triclinic WLuO$_{4}$Cl (P-1, No. 2), evaluated at temperature T = 300 K; r²SCAN; frequency below which phonons contribute 50% of κ$_{L}$ 41 cm-1; frequency below which phonons contribute 90% of κ$_{L}$ 189 cm-1
tetragonal perovskite TaSrO$_{2}$N, n-type carriers; r2SCAN with spin–orbit coupling (remark: The undoped crystal's own electrons and holes change the coefficient by 10 μV/K or more up to 10¹⁸ per cm³ at 900 K, and the second set's often at heavier doping and lower temperature too. Those values hang on the gap, and on giving electrons and holes the same relaxation time. r2SCAN usually makes a gap too narrow. HSE06 gives these bands a gap of 1.94 eV); (S²σ/τ)_max at T = 300 K 23 ×10¹⁰ W/(m K² s); (S²σ/τ)_max at T = 600 K 61 ×10¹⁰ W/(m K² s); (S²σ/τ)_max at T = 900 K 96 ×10¹⁰ W/(m K² s)
tetragonal Ga$_{4}$Cu$_{3}$NiY$_{2}$ (P-4m2, No. 115); r²SCAN; root mean square electron velocity on the Fermi surface 0.59 ×10⁶ m/s; logarithmic moment ω$_{ln}$ of the Eliashberg function 12 meV; coupling-weighted RMS phonon energy 15 meV; Eliashberg function moment 2∫ω α²F(ω) dω 110 meV²; λ-weighted median phonon energy 12 meV; high-energy cut-off of the phonon spectrum 32 meV
monoclinic Ca$_{3}$Sr$_{2}$As$_{4}$ (P2$_{1}$/c, No. 14), evaluated at temperature T = 600 K; r2SCAN+rVV10; phononic part of the thermal conductivity for heat flow along the crystallographic a axis 0.82 W/m·K; LTC along the b-axis 0.87 W/m·K; κ$_{L}$,c 0.90 W/m·K
orthorhombic Ir$_{2}$Si (Pnma, No. 62); r²SCAN; temperature coefficient of resistivity at 300 K 0.36 % per K; electrical resistivity at 77 K 7.7 μΩ·cm; 8 nm wire resistivity at 300 K along the best of three axes 60 μΩ·cm; current-weighted electron mean free path at 300 K 4.5 nm; Drude relaxation time at 300 K 9.9 fs; electronic heat conductivity λ$_{e}$ at 300 K by the Wiedemann–Franz–Lorenz law 16 W/m·K
tetragonal Ga$_{2}$SrTe$_{4}$ (I422, No. 97); HSE; electronic part of the relative permittivity (ε$_{el}$) 8.01; n 2.83; birefringence δ 0.445; sub-gap reflectivity R 0.228; α$_{el}$ 38.1 Å³ per formula unit
tetragonal Zn$_{2}$Mn (I4$_{1}$/amd, No. 141); GGA-PBEsol; ħω_p for each spin channel 2.6 eV; single-spin density of states at the Fermi energy 0.22 per eV per atom; electron–phonon coupling constant λ for each spin channel 0.24; transport e-ph coupling strength for each spin direction 0.25
rhombohedral SnZrCa$_{2}$O$_{6}$ (R3, No. 146), evaluated at temperature T = 300 K; r²SCAN; frequency below which phonons contribute 50% of κ$_{L}$ 75 cm-1; frequency below which phonons contribute 90% of κ$_{L}$ 212 cm-1
SrY2F8 (C2/m), holes; r2SCAN with spin–orbit coupling (remark: The holes are so heavy that they may hop rather than move in bands, which the calculation assumes); (S²σ/τ)_max at T = 300 K 8.8 ×10¹⁰ W/(m K² s); (S²σ/τ)_max at T = 600 K 8.5 ×10¹⁰ W/(m K² s); (S²σ/τ)_max at T = 900 K 9.6 ×10¹⁰ W/(m K² s)
monoclinic Sn$_{2}$SeS$_{3}$ (Pm, No. 6), n-type carriers; HSE06 with spin–orbit coupling; S (900 K, doping 1e+18 cm⁻³) -692 μV K⁻¹; S (900 K, doping 1e+19 cm⁻³) -493 μV K⁻¹; S (900 K, doping 1e+20 cm⁻³) -298 μV K⁻¹; S (900 K, doping 1e+21 cm⁻³) -120 μV K⁻¹
orthorhombic InBa$_{2}$SbTe$_{5}$ (Pnma, No. 62); r2SCAN and r2SCAN+rVV10; highest LO frequency of the IR-active modes 188 cm-1
SrSn4Te5 (Immm); r2SCAN with spin–orbit coupling (remark: The undoped crystal's own electrons and holes change the coefficient by 10 μV/K or more up to 10¹⁸ per cm³ at 600 K and up to 10¹⁹ at 900 K, and the second set's often at heavier doping and lower temperature too. Those values hang on the gap, and on giving electrons and holes the same relaxation time. r2SCAN usually makes a gap too narrow. HSE06 gives these bands a gap of 0.48 eV); intrinsic conductivity normalised by the relaxation time τ at 300 K 0.0016 ×10¹⁸ per Ω m s; intrinsic conductivity normalised by the relaxation time τ at 600 K 0.14 ×10¹⁸ per Ω m s; intrinsic conductivity normalised by the relaxation time τ at 900 K 0.99 ×10¹⁸ per Ω m s
orthorhombic OsB$_{2}$ (Pmmn, No. 59), holes in the valence band; r2SCAN with spin–orbit coupling (remark: The undoped crystal's own electrons and holes change the coefficient by 10 μV/K or more up to 10²¹ per cm³ at 300 K, up to 10²¹ at 600 K and up to 10²¹ at 900 K, and the second set's often at heavier doping and lower temperature too. Those values, of which some even have their sign reversed, hang on the overlap, and on giving electrons and holes the same relaxation time. r2SCAN can close a real gap. HSE06 gives these bands no gap); S (900 K, doping 1e+18 cm⁻³) -6 μV K⁻¹; S (900 K, doping 1e+19 cm⁻³) -6 μV K⁻¹; S (900 K, doping 1e+20 cm⁻³) -6 μV K⁻¹; S (900 K, doping 1e+21 cm⁻³) -4 μV K⁻¹
RuSi2 (Cmce), holes; r2SCAN with spin–orbit coupling (remark: The undoped crystal's own electrons and holes change the coefficient by 10 μV/K or more up to 10¹⁸ per cm³ at 900 K, and the second set's often at heavier doping and lower temperature too. Those values hang on the gap, and on giving electrons and holes the same relaxation time. HSE06 gives these bands a gap of 1.13 eV); S (300 K, doping 1e+18 cm⁻³) 281 μV K⁻¹; S (300 K, doping 1e+19 cm⁻³) 112 μV K⁻¹; S (300 K, doping 1e+20 cm⁻³) 44 μV K⁻¹
orthorhombic CrO (Cccm, No. 66); r2SCAN+U (remark: without LO-TO splitting); highest optical phonon frequency at Γ 673 cm-1
orthorhombic VNbO$_{5}$ (Pnma, No. 62), holes in the valence band; r2SCAN with spin–orbit coupling; (S²σ/τ)_max at T = 300 K 11 ×10¹⁰ W/(m K² s); (S²σ/τ)_max at T = 600 K 20 ×10¹⁰ W/(m K² s); (S²σ/τ)_max at T = 900 K 24 ×10¹⁰ W/(m K² s)
triclinic FrCmCl$_{4}$ (P-1, No. 2); r2SCAN+rVV10; √⟨u_a²⟩ of Cl at 298 K 0.169 Å; r.m.s. amplitude of vibration of chlorine parallel to the b axis at 298 K 0.151 Å; root-mean-square displacement of chlorine along the c axis at 298 K 0.147 Å
defect chalcopyrite HgGa2S4 (I-4); r²SCAN; highest lattice vibrational frequency 387 cm-1; highest Γ-point LO phonon wavenumber 387 cm-1; average phonon frequency ⟨ω⟩ 208 cm-1; θ$_{D}$ (from mean phonon frequency) 399 K; widest gap in the phonon density of states 36 cm-1; ZPVE 38.7 meV atom⁻¹
monoclinic SnBa$_{2}$SbAs (P2$_{1}$/m, No. 11), n-type carriers; HSE06 with spin–orbit coupling; (S²σ/τ)_max at T = 300 K 3.0 ×10¹⁰ W/(m K² s); (S²σ/τ)_max at T = 600 K 9.7 ×10¹⁰ W/(m K² s); (S²σ/τ)_max at T = 900 K 18 ×10¹⁰ W/(m K² s)
corundum-type Nb$_{2}$Co$_{4}$O$_{9}$, evaluated at temperature T = 600 K; r2SCAN+U; percentage ratio of third-order to harmonic forces under classical thermal sampling 24; four-phonon share of heat-carrying phonon scattering in per cent 15; tunnelling contribution as a percentage of thermal conductivity 35
orthorhombic WO$_{3}$ (P2$_{1}$2$_{1}$2$_{1}$, No. 19); r²SCAN; powder d$_{eff}$ 0.25 pm/V; maximum second-order NLO coefficient d for co-polarized fundamental and SH waves 0.34 pm/V; Miller's ratio 0.003 pm/V
tetragonal Hf$_{2}$Ba$_{3}$O$_{5}$S$_{2}$ (I4/mmm, No. 139), n-type carriers; HSE06 with spin–orbit coupling; S (300 K, doping 1e+18 cm⁻³) -542 μV K⁻¹; S (300 K, doping 1e+19 cm⁻³) -344 μV K⁻¹; S (300 K, doping 1e+20 cm⁻³) -157 μV K⁻¹; S (300 K, doping 1e+21 cm⁻³) -42 μV K⁻¹
BaGa2Te4 (P4/nbm); r2SCAN+rVV10 (remark: without LO-TO splitting); highest optical phonon frequency at Γ 236 cm-1
rhombohedral Ir$_{3}$ScSi$_{7}$ (R-3c, No. 167); r²SCAN; vibrational Helmholtz energy A$_{vib}$ at 50 K 48 meV atom⁻¹; vibrational Helmholtz energy A$_{vib}$ at 100 K 47 meV atom⁻¹; vibrational Helmholtz energy A$_{vib}$ at 200 K 35 meV atom⁻¹; vibrational Helmholtz energy A$_{vib}$ at 298 K 15 meV atom⁻¹; vibrational Helmholtz energy A$_{vib}$ at 600 K -87 meV atom⁻¹; vibrational Helmholtz energy A$_{vib}$ at 1000 K -280 meV atom⁻¹